First-principles data

| crystal | symmetry | method | remark | longitudinal speed of sound in a polycrystal [km/s] | transverse speed of sound in a polycrystal [km/s] | elastic Debye temperature [K] |
|---|---|---|---|---|---|---|
| Mg2Sb2SeS3I2 | No. 8 | PBEsol | - | 3.852 | 2.246 | 254.1 |
| CrCu5 | No. 65 | PBEsol | not the ground state | 5.148 | 2.560 | 375.6 |
| Ni2CuAuSn8 | No. 139 | PBEsol | - | 3.484 | 1.274 | 154.8 |
| VZr2 | No. 191 | PBEsol | - | 4.905 | 2.450 | 307.6 |
| ordered In0.25Ga0.75Sb0.75As0.25 | No. 6 | PBEsol | - | 4.011 | 2.264 | 245.8 |
| ordered In0.25Ga0.25Al0.5Sb0.75As0.25 | No. 8 | PET-OMAD-S (machine-learned potential) | - | 4.165 | 2.297 | 249.1 |
| Fr2TlGaCl6 | No. 225 | PET-MAD-S 1.6+D3(BJ) (machine-learned potential) | - | 2.821 | 1.501 | 159.0 |
| Ca2Pd2Sn | No. 71 | PBEsol | - | 4.261 | 2.211 | 261.8 |